* ordered In0.25Ga0.75S (P2_1/m), (20-1) facet: r2SCAN+rVV10 surface energy per unit area 0.4 J m-2
* Hf16N15 (hafnium nitride) (Im-3m): r2SCAN average interband ε2 from 800 to 2500 nm 53.7, mean absorption cross section per unit volume of a small sphere in water at wavelengths from 700 to 1350 nm 2.5 μm² per μm³, mean absorption cross section per unit volume of a small sphere in water at wavelengths from 400 to 700 nm 33.7 μm² per μm³
* Li5Ir4F (lithium iridium fluoride) (P2/m): r2SCAN+rVV10 shear modulus 49 GPa, elastic modulus (E) 131 GPa
* Zr6Ta2O17 (zirconium tantalum oxide) (Ima2), temperature: 300: r2SCAN r2SCAN BTE 4ph share of heat-carrying phonon scattering at room temperature 5.0 %, mean free path above which phonons carry half of the heat at room temperature (Boltzmann transport, r²SCAN) 12.9 nm
* RbTlGa2Te3 (P2/m): r2SCAN+rVV10 magnetic moment 0.0 Bohr magnetons per atom
* RaTe (radium telluride) (Fm-3m): r2SCAN+rVV10 incompressibility 30 GPa
* AuSiAs (R3m): HSE06+D3 electronic part of the relative permittivity (εel) 10.96, frequency of the softest optical mode at the Brillouin-zone center 81 cm⁻¹, frequency of the highest optical mode at the Γ point (LO–TO splitting included) 506 cm⁻¹
* Zr3NbBe2B6 (P6/mmm): r2SCAN average volume per atom 11 Å^3/atom